Calculated properties

Task: estimate the BEEF-vdW on rescaled rev-vdW-DF2 geometries result for Mo in place of one Si atom 0.4 Å below the Sc-terminated ScSi(010) surface (axes c < a < b) (remark: the same calculation in rev-vdW-DF2 missed its lab check on pure metals; run without spin, though it may be magnetic).
Answer: substitution energy E_sub (Mo on the Si site, elemental solid reference states) 2.97 eV and ΔE_seg (this site minus the equivalent site at 5.4 Å depth) -0.19 eV

Task: estimate the LAK ΔSCF on r2SCAN geometries result for an In atom (neighbours O at 2.13, 2.20, 2.22, 2.33 and 2.34 Å; H at 1.75 Å; nearest metal Zn at 3.03 Å; 1.75 Å from the defect) at interstitial H (charge -1; as H on metal; nearest metals In at 1.8 Å, Ga at 2.6 Å, Zn at 2.7 Å, Zn at 2.7 Å and In at 2.7 Å) in amorphous In-Ga-Zn oxide (In:Ga:Zn = 2:1:1) (remark: not checked against measurements; a learned potential made the glass; usually not the lowest form at this charge; includes a lasting rearrangement of the glass; without the cell's charged background, about 0.2 eV higher per unit of positive charge).
Answer: ΔBE(In 3d) relative to the In mean in the defect-free film -0.26 eV

Task: estimate the HSE06 result for isolated silver adatom on an unsupported 2H-MoS2 monolayer (remark: such values missed their lab check).
Answer: donor level (+1/0) above Ev 1.36 eV, donor level (+1/0) below Ec 0.86 eV and Fermi-level position of the +1/0 charge-state transition, with the vacuum level as zero -5.01 eV

Task: estimate the HSE06 ΔSCF on r2SCAN+rVV10 geometries result for a C atom (in C3H7Cl2Si; bonded to 3 H and C) of the adsorbed product of the step Si-H* + Si(nPr)Cl3 → Si-Si(nPr)Cl2* + HCl on hydrogen-passivated Si(100)-2×1 surface with a single H on every dimer atom (adsorbed at a surface density of 0.85 × 10¹⁴ per cm²) (remark: its lab check passed, but had no case like this; the product may have lower forms).
Answer: C 1s core-level binding energy (CLBE, from the surface's pre-adsorption vacuum level, aligned to one measured peak) 289.33 eV

Task: estimate the RPBE + Boltzmann transport result for CaNi2Si (P63/mmc) (remark: the same calculation in r2SCAN missed its lab check).
Answer: electron mean free path in the a direction at 295 K, as the ρλ product over the electron-phonon resistivity 8.28 nm, electron mean free path in the c direction at 295 K, as the ρλ product over the electron-phonon resistivity 6.96 nm, electron mean free path along [100], weighted by contribution to the current, at 295 K 8.75 nm and λe along c (current-weighted, T = 295 K) 9.03 nm

Q: What does ωB97M-V/SMD//B3LYP-D4 with no outer waters give for aqueous HO2⁻ (singlet, protonated at O; ligand, in any protonation state: peroxide)?
A: The E(HOMO) is -8.121 eV, the ε_LUMO (orbital may be diffuse) is 1.699 eV, the continuum solvation energy is -365.7 kJ/mol and the electric dipole moment μ (centre-of-mass origin) is 3.72 D.

Task: estimate the r2SCAN+rVV10 on rev-vdW-DF2 geometries result for Cd adatom on a free-standing 1H-TaS2 monolayer containing a single top-layer S vacancy (remark: not checked against measurements; noisy, as this method makes the sheet falsely magnetic).
Answer: through-layer migration barrier for an atom landing on the upper face, relative to its landing site 4.00 eV and bottom-to-top penetration barrier (Eb) from the as-landed adsorbed state 4.00 eV

Q: What does optB86b-vdW on r2SCAN geometries give for a neutral molybdenum vacancy defect in Mo2C (dimolybdenum carbide) (Pbcn) (rich limits from the elemental reference phases or the onset of spontaneous vacancy formation, neglecting secondary compound phases) (remark: not checked against measurements)?
A: The formation energy in the Mo-rich limit is 2.77 eV and the formation energy in the C-rich limit is 2.49 eV.

Q: What does HISS give for a nickel-for-gallium substitution in beta-gallium oxide (C2/m) (Ga sublattice position coordinated by 6 O atoms, mean separation 2.00 Å, total spin magnetization 1 μB (charge state 0), 2 μB (charge state -1)) (remark: a lower electronic state was found; such values missed their lab check)?
A: The E_rel (q = 0, from the q = -1 geometry) is 1.24 eV, the Huang–Rhys S of the final charge state 0 after a vertical transition at the geometry of charge state -1 is 23, the 1D effective phonon energy ħΩ, charge 0, 0/-1 CCD is 48 meV, the E_rel (q = -1, from the q = 0 geometry) is 1.36 eV, the Huang–Rhys S of the final charge state -1 after a vertical transition at the geometry of charge state 0 is 28 and the 1D effective phonon energy ħΩ, charge -1, 0/-1 CCD is 43 meV.

Q: What does r²SCAN give for a carbon-for-nitrogen substitution next to a carbon-for-silicon substitution in beta-silicon nitride (defect charge +2, near-Cs geometry, strictly C1)?
A: The mean bond length d_C–N over 2 bonds of the defect C that forms the shortest single C–N contact is 1.372 Å, the C–N bond length (3rd shortest at the defect) is 1.448 Å and the total spin moment m_spin is 1 μ_B.

Q: What does r2SCAN ΔSCF give for an O atom (neighbours In at 2.11 Å (which has 6 O), In at 2.12 Å (4 O), In at 2.20 Å (5 O), In at 2.20 Å (6 O); 2.68 Å from the defect) at an O vacancy holding one H (charge +1; as H on metal; the missing O was bonded to 4 In; nearest metals In at 2.2 Å, In at 2.2 Å, In at 2.3 Å, In at 2.3 Å and In at 3.4 Å) in a-InGaZnO (In:Ga:Zn = 10:1:1) (remark: not checked against measurements; a learned potential made the glass; without the cell's charged background, about 0.2 eV higher per unit of positive charge)?
A: The ΔBE(O 1s) relative to the O mean in the defect-free film is 0.21 eV.

Task: estimate the ωB97X-D3(BJ) result for gaseous SiMe3Et (name: ethyltrimethylsilane).
Answer: r(Si-C) (center to ligand) 1.880 Å, smallest C–Si–C bond angle 109 deg and θ_max(C–Si–C) 110 deg

Task: estimate the r2SCAN+rVV10 result for the reaction La* + 3 F* + 2 Ga(NMe2)3(g) → La vacancy + LaF(NMe2)2(g) + 2 GaF(NMe2)2(g) at a top La atom (originally bonded to 9 F) on (0001)-oriented LaF3 surface (cell area 1.33 nm²) (remark: this method missed its lab check on which materials etch).
Answer: overall ΔE per removed atom 7.87 eV

Q: What does r²SCAN give for a substitutional copper impurity in Ir (iridium) (Fm-3m) (supercell with 108 lattice sites)?
A: The Bader charge on Cu is 0.40 e, the shortest Cu-Ir interatomic distance is 2.72 Å, the offset Δr(Cu) from the lattice site is 0.00 Å, the Cu coordination number (CN) is 12, the defect relaxation volume is -2.0 Å3 and the isotropic part of the elastic dipole tensor is -4.8 eV.

Q: What does optB88-vdW//rev-vdW-DF2 give for a layer of C adatoms on Si-terminated PtSi (011) (axes b < a < c) (A = 1.58 nm²) (remark: not checked against measurements; the surface itself rearranges; lies above a mixture of thinner and denser layers in rev-vdW-DF2)?
A: The mean energy of formation per adsorbate from CH4(g) and H2(g) at 5.7 per nm² is 3.19 eV, the mean energy of formation per adsorbate from CH4(g) and H2(g) at 6.3 per nm² is 3.21 eV and the mean energy of formation per adsorbate from CH4(g) and H2(g) at 7.6 per nm² is 3.25 eV.

Q: What does ωB97M-V//ωB97X-D3(BJ) give for the gas-phase dissociation SnCl(OMe)⁺ → Sn(OMe) + Cl⁺ (remark: not checked against measurements)?
A: The fragmentation energy at 0 K is 7.88 eV.

Task: estimate the r²SCAN result for an O atom (bonded to 4 In; 3.92 Å from the defect) at interstitial H (charge -1; as a hydroxyl; nearest metals In at 2.7 Å, In at 2.7 Å, In at 2.8 Å, In at 3.0 Å and In at 3.1 Å) in amorphous In2O3 (remark: such values missed their lab check; a learned potential made the glass; it may ionize in a larger cell; metals trap two of the electrons, and in HSE06 such forms are almost never as stable as charge +1).
Answer: ¹⁷O quadrupolar coupling constant C_Q 2.59 MHz and asymmetry parameter η of the electric field gradient tensor 0.58

Q: What does r²SCAN give for a bromine-for-oxygen substitution in wurtzite zinc oxide (P6_3mc)?
A: The nearest-neighbour Br–Zn distance, charge state +1 is 2.42 Å and the displacement of Br from the lattice site in charge state +1 is 0.07 Å.

Q: What does B2GP-PLYP-D3(BJ)//ωB97X-D3(BJ) give for the gas-phase dissociative electron attachment e⁻ + GeMe2(OH)2 → GeMe(OH)2 + CH3⁻ (remark: not checked against measurements)?
A: The thermodynamic energy threshold E_thr at 0 K is 3.44 eV.

Q: What does DD-PBE0 give for a molecule of O2 occupying an interstice of a low-density amorphous InGaZnO4 network (mass density 5.24 g/cm³) (site beside a cavity, triplet O2 when q = 0, no metal–O bond at either end) (remark: a learned potential made the glass; not checked against measurements, and a related check on crystals missed; one site in one model)?
A: The transition level (0/-2) below Ec is 0.61 eV, the acceptor level (0/-1) below Ec is 0.55 eV and the double acceptor level (-1/-2) below Ec is 0.67 eV.

Task: estimate the PBE0-D3(BJ)/SMD//B3LYP-D4 result for the cleavage of the Si–Ge bond by aqueous HF2⁻ in the SiH2(OH)-Ge(SiH3)3 cluster model of SiGe (microsolvated by 3 extra waters, 1 mol/L etchant, associative route) (remark: this method missed its lab check; no saddle was found, so a constrained structure stands in for it).
Answer: free energy of the Si–F bond-forming transition state TS1 relative to the isolated reactants at 25 °C 67.9 kJ/mol

Task: estimate the harmonic transition-state theory on r2SCAN+rVV10//rev-vdW-DF2 result for the fragmentation of adsorbed CH2NH2 into CH2 and NH2 adspecies on Si-terminated TaSi2(10-12) (remark: the same calculation in rev-vdW-DF2 missed its lab check on barriers; the surface itself rearranges).
Answer: log10(k_rev/s⁻¹) at 300 °C, per site at unit coverages -5.8

Task: estimate the LC-ωPBE-D3(BJ)/SMD//B3LYP-D4 result for aqueous-phase OH⁻ attack cleaving the Ti–N linkage of the Ti(OH)3-NHTi(OH)3 cluster representing an oxidized titanium nitride surface (hydrolytic pathway, 1 M etchant, 3 added explicit waters) (remark: this method missed its lab check; includes the metal's uptake of water; the metal may hold too few waters; forms with a further bridge, which can be much lower, were left out).
Answer: G(reactant complex) − G(separated reactants) at 25 °C -56.6 kJ/mol, Gibbs energy of the transition state relative to the separated reactants (Ti-N breaks and H transfer, 25 °C) -37.9 kJ/mol and product-complex free energy at 25 °C, referenced to the free reactants -100.7 kJ/mol

Q: What does r2SCAN-D4/SMD//B3LYP-D4 with no outer waters and a literature proton hydration energy give for the aqueous equilibrium [YF2(H2O)6]⁺ ⇌ [YF2(OH)(H2O)4] + H2O + H⁺ (remark: the same calculation in ωB97M-V/SMD missed its lab check; the method's mean absolute error on like measurements is 4.0 log units)?
A: The pKa value at 25 °C is 11.6.

Task: estimate the PBEsol on rescaled r2SCAN geometries result for a free-standing [001] NW (diameter 1.07 nm) of NiSi (nickel monosilicide) (Pnma) (Ni21Si21 per period, 42 atoms in total) (remark: partly reconstructed from the ideal cut).
Answer: density of states at the Fermi level 0.484 states/(eV atom)

Q: What does LAK on r2SCAN geometries give for an O atom (bonded to 3 In and 1 Zn; 2.83 Å from the defect) at an O vacancy holding one H (charge +1; as H on metal; the missing O was bonded to 2 In, 1 Ga and 1 Zn; nearest metals In at 2.0 Å, In at 2.2 Å, Zn at 2.5 Å, Ga at 2.8 Å and Zn at 3.6 Å) in amorphous In-Ga-Zn oxide (In:Ga:Zn = 5:1:3) (remark: such values missed their lab check; a learned potential made the glass; the structure isn't a minimum in HSE06)?
A: The ¹⁷O quadrupolar coupling constant C_Q is 1.85 MHz.

Task: estimate the DD-PBE0 result for N on O's site in amorphous In-Zn oxide (In:Zn = 1:2) (at an O site originally bonded to Zn at 1.96 Å, Zn at 2.03 Å, In at 2.06 Å, In at 2.46 Å) (remark: a learned potential made the glass; not checked against measurements, and a related check on crystals missed; a single hole may be bound too weakly; one site in one model).
Answer: donor level (+1/0) below Ec 0.76 eV, acceptor level (0/-1) below Ec 0.96 eV, donor level (+1/0) above Ev 1.86 eV and acceptor level (0/-1) above Ev 1.66 eV

Task: estimate the RPBE on rescaled r2SCAN geometries result for a suspended (110)-oriented film, 2.35 nm in thickness, of Nb (niobium) (Im-3m) (conduction along [001] at 300 K, 10 atomic planes thick) (remark: not checked against measurements).
Answer: ballistic electrical conductance per unit width with a rigid -0.2 eV shift of the Fermi level 54.5 G₀/nm, ballistic electrical conductance per unit width with a rigid -0.1 eV shift of the Fermi level 53.6 G₀/nm, ballistic electrical conductance per unit width with a rigid +0.1 eV shift of the Fermi level 48.1 G₀/nm and ballistic electrical conductance per unit width with a rigid +0.2 eV shift of the Fermi level 44.0 G₀/nm

Q: What does LC-ωPBE-D3(BJ)/SMD//B3LYP-D4 give for the aqueous oxidation of the Ge-H bond of GeH(GeH3)2-H (a cluster model of germanium) by H2O2 (3 further explicit waters, etchant at 1 mol/L, one-step oxidation) (remark: this method missed its lab check; the change with temperature is unreliable; B3LYP-D4 and ωB97M-V disagree, so the saddle may be misplaced; ωB97M-V's barriers for Ge and SiGe are far above those from measured etch rates)?
A: The log₁₀(k_TST/s⁻¹) per bond (80 °C, [etchant] = 1 M) is -15.4.

Task: estimate the HSE06 (relaxed in HSE06) result for Cl on O's site in amorphous In-Zn oxide (In:Zn = 5:1) (Fermi level at the conduction band minimum, against ½Cl2 and ½O2) (remark: a learned potential made the glass; not checked against measurements; some sites trap no further electrons).
Answer: std. dev. of formation energy over sites, q = +1 0.24 eV

Q: What does r2SCAN+rVV10 give for one Ta atom on free-standing monolayer 1T-PtS2 with one S vacancy in the upper face (remark: this method missed its lab check; a lower state that displaces an atom of the sheet isn't counted; a site away from the opening is lower)?
A: The maximum binding energy over all sites, relative to the free atom (positive = bound) is 8.06 eV and the most favorable site energy measured from bulk tantalum is 0.24 eV.

Q: What does r²SCAN give for an O atom (bonded to 3 In and 1 Zn; 3.70 Å from the defect) at interstitial H (charge -1; as a hydroxyl; nearest metals Zn at 2.3 Å, Zn at 2.4 Å, Zn at 2.5 Å, In at 2.5 Å and Zn at 2.7 Å) in amorphous In-Ga-Zn oxide (In:Ga:Zn = 2:1:3) (remark: such values missed their lab check; a learned potential made the glass; it may ionize in a larger cell; metals trap two of the electrons, and in HSE06 such forms are almost never as stable as charge +1; includes a lasting rearrangement of the glass)?
A: The ¹⁷O quadrupolar coupling constant C_Q is 1.45 MHz and the asymmetry parameter η of the electric field gradient tensor is 0.56.